Mg2Rh4GaGe (space group P4/mmm); r²SCAN; G: 93 GPa; Young's modulus: 238 GPa
In2Si2O7 (space group P21/c); r²SCAN; κL along a at 300 K (BTE, r2SCAN): 7.50 W/mK; κ_lat,b (300 K, BTE, r2SCAN): 6.26 W/mK; c-axis lattice thermal conductivity at 300 K from the Boltzmann transport equation with r2SCAN: 6.48 W/mK; κ-weighted median phonon MFP (r2SCAN, BTE, 300 K): 49.4 nm; κL (avg., isotopically pure, 300 K, r2SCAN-BTE): 6.83 W/mK; 4-phonon to total scattering rate ratio for heat-carrying modes (phonon BTE, r2SCAN, 300 K): 7.4 %
CuIn3Se5 (space group P1); r2SCAN+rVV10; G: 19 GPa; Young's modulus: 48 GPa
β-tellurium trioxide; r2SCAN+rVV10; total magnetic moment per atom: 0.0 Bohr magnetons per atom
Ba3IrO6 (space group C2/m); r²SCAN; maximum on-site magnetic moment: 1.20 μ_B; magnetic polarization J: 0.00 T; FM stabilisation energy against the most favourable competing order: -27 meV per magnetic atom
B2 ScMg (space group Pm-3m); r²SCAN (remark: the magnetic order is undecided); total magnetic moment per atom: 0.0 Bohr magnetons per atom
Sc4Os7Ge6 (space group Im-3m); PBEsol; cell volume per atom: 16 A^3/atom
Cu2CdSiTe2Se2 (space group Fmm2), temperature: 300; Boltzmann equation in the hybrid HSE06; average lattice thermal conductivity at 300 K from the Boltzmann transport equation (HSE06): 3.02 W/mK; lattice contribution to the thermal conductivity at 300 K, minimized over direction (Boltzmann equation, HSE06 hybrid functional): 2.63 W/mK; ratio of maximum to minimum directional lattice thermal conductivity at 300 K from the Boltzmann transport equation with HSE06: 1.29; average phonon linewidth as a percentage of frequency at 300 K from a BTE calculation at the HSE06 level: 3.00 %; wave-like tunneling fraction of κL at 300 K from the Boltzmann transport equation with HSE06: 3.00 %
YNb6Sn6(0001) surface (space group P6/mmm); r²SCAN; surface energy: 1.4 J/m²
RhBO3 (space group R-3c); PBE0; formation energy per atom: -1.8 eV atom⁻¹
YIr2Ga2 (space group P4/nmm); r²SCAN; mass per unit volume: 11.34 g/cm³; decomposition energy ΔEd (compound minus competing phases): 6 meV atom⁻¹; cohesion energy: 5.61 eV atom⁻¹; total DOS at the Fermi energy: 0.41 per eV per atom
Ag2AlBSe4 (space group I-4), temperature: 300, mass of: B, mass: 114.8; Boltzmann equation in r2SCAN+rVV10, with B's mass set to 114.8; orientation-averaged phonon thermal conductivity at 300 K from the Boltzmann transport equation using r²SCAN and a modified mass for one element: 0.69 W/mK; phonon thermal conductivity κph in the highest-κ direction at 300 K, from the Boltzmann equation with r2SCAN and a modified mass for one element: 0.76 W/mK; smallest principal component of the lattice thermal conductivity tensor at 300 K from the Boltzmann transport equation with r²SCAN and a modified mass for one element: 0.53 W/mK; lattice thermal conductivity anisotropy κ_max/κ_min at 300 K with one element's mass changed (BTE, r2SCAN): 1.45; mean phonon thermal conductivity of the isotopically pure crystal at 300 K from the Boltzmann transport equation in r2SCAN, with the mass of one element altered: 0.69 W/mK; mean phonon Γ/ω at 300 K (r2SCAN BTE, atomic mass of one species altered): 4.90 %
monoclinic gallium(III) selenide; HSE06 with spin-orbit coupling; HSE06+SOC band gap: 1.89 eV
cubic rubidium calcium fluoride; r²SCAN; mass per unit volume: 3.45 g/cm³; decomposition energy ΔEd (compound minus competing phases): -8 meV atom⁻¹; cohesion energy: 4.80 eV atom⁻¹; vs expt.: density 3.429 g/cm³ (cubic perovskite, 298 K, X-ray density)
AgCu2SbTe4 (space group I-42m); r2SCAN+rVV10; cell volume per atom: 29 A^3/atom
CsAsTeO6 (space group P312); r²SCAN; cell volume per atom: 17 A^3/atom
Cd11In (space group Amm2); r²SCAN; mass per unit volume: 8.34 g/cm³; decomposition energy ΔEd (compound minus competing phases): 13 meV atom⁻¹; cohesion energy: 1.17 eV atom⁻¹; total DOS at the Fermi energy: 0.26 per eV per atom
CaCoSi2 (space group P21/m); isotropic Eliashberg theory in r2SCAN; Tc (iso. Eliashberg, r2SCAN): 0.0 K
Rb2HfS4 (space group Pbca), (021) surface; r2SCAN+rVV10; surface energy: 0.3 J/m²
Mg2ZnO3 (space group P-3m1); r²SCAN; mass per unit volume: 4.75 g/cm³; decomposition energy ΔEd (compound minus competing phases): 34 meV atom⁻¹; cohesion energy: 4.73 eV atom⁻¹
In2Sn3S7 (space group P21/m); r2SCAN+rVV10; G: 26 GPa; Young's modulus: 65 GPa
trirutile zinc antimonate; r²SCAN; G: 95 GPa; Young's modulus: 245 GPa
CaFeO4 (space group I41/a); HSE06; calculated smallest direct band-gap energy Eg,dir: 2.95 eV
L21 Co2FeGa(210) surface; r²SCAN; surface energy: 2.5 J/m²
Ag3Ta7O19 (space group P63/m); HSE06; calculated energy band gap: 3.1 eV
K2SiP2 (space group Ibam); HSE06; total magnetic moment per atom: 0.0 Bohr magnetons per atom
Ni2Rh(110) surface (space group Immm); r²SCAN; work function: 4.9 eV
La3SbN2 (space group C2/m); HSE06; calculated energy band gap: 0.0 eV
Na4Sr2MgSi2N6 (space group C2/m); r²SCAN; G: 56 GPa; Young's modulus: 137 GPa
Hg2CdTe2S (space group I-4m2); r2SCAN+rVV10; bulk modulus B: 47 GPa
Cu2AlBS4 (space group I-4); HSE06; formation energy per atom: -0.7 eV atom⁻¹
Rb3Ag3P2 (space group R-3m), temperature: 600, doping: 19; r2SCAN with spin-orbit coupling; electron conductivity effective mass at 600 K and a carrier concentration of 10¹⁹ cm⁻³: 0.42 m0; power factor S²σ at optimal electron doping at 600 K for a relaxation time of 10 fs: 32.7 μW/(cm K²); maximum n-type power factor along the best axis at 600 K (τ = 10 fs): 35.9 μW/(cm K²); transport effective mass at a hole density of 10¹⁹ cm⁻³ and 600 K: 1.65 m0; (S²σ)_max for hole doping (CRTA, τ = 10 fs, T = 600 K): 36.5 μW/(cm K²); doping-optimized p-type power factor along the most favorable axis at 600 K for a 10 fs scattering time: 45.0 μW/(cm K²)